Computed values

Compound; Symmetry; Case; Theory; Remark; Result
Ge4NiPd3; Pm; -; rev-vdW-DF2; -; DOS near EF (about ±0.4 eV) 0.306 states/eV per atom
Pb7S3Se4; Cm; -; HISS; -; "calculated widest DOS gap near the Fermi level EF 0.937 eV; calculated energy gap between occupied and unoccupied states 0.937 eV"
HgSSeZn; R3m; (11-20)-oriented surface, film thickness 8.1 Å; r2SCAN meta-GGA; -; EA 4.36 eV
Mg3Pb4Se7; C2/m; (110)-oriented surface, film thickness 8.0 Å; vdW-DF2; doubtful: it includes the strain energy of another functional's geometry; γ_surf 0.29 J m⁻²
La2Se3; R-3c; P-on-Se substitution (P(Se)), P doping level: 8.33%; HSE06 hybrid DFT; -; "a-axis lattice constant 7.624 Å; c lattice constant 19.94 Å; average distance from the dopant site to its 4 nearest neighbors 3.005 Å; ΔV/V (per-atom volumes) -0.079 %"
Br4Cs2InK; I4/mmm; -; DFT (PBEsol); -; "direction-averaged optical dielectric constant 3.317; polarization-averaged long-wavelength refractive index 1.821"
InN8Sc5Y2; P4/mmm; neutral Sc vacancy (V(Sc)) (site 1 of 2), cell size N_atoms = 32; DFT (PBEsol); doubtful: the moment doesn't fit the electron count, so bands are partly filled on this k-mesh; "net spin magnetisation per cell 0.773 μ_B; maximum atom-resolved spin moment 0.103 μ_B"
CuAl6; Fmmm; -; DFT (PBEsol); -; DOS near EF (about ±0.4 eV) 0.350 states/eV per atom
Mg2Rh2Si; P4/mbm; -; r2SCAN meta-GGA; -; DOS near EF (about ±0.4 eV) 0.378 states/eV per atom
beta1-AlCu3; -; Mg-on-Al substitution (Mg(Al)), 1 of 8 replaced; HSE06 hybrid DFT; -; DOS near EF (about ±0.4 eV) 0.223 states/eV per atom
Au2Mg2Y; I4/mmm; (100)-oriented surface, film thickness 8.1 Å; HSE06 hybrid DFT; doubtful: it includes the strain energy of another functional's geometry; γ_surf 0.95 J m⁻²
Ni2CuTeS5; Cm; -; rVV10; -; average volume per atom 17.6 Å³ per atom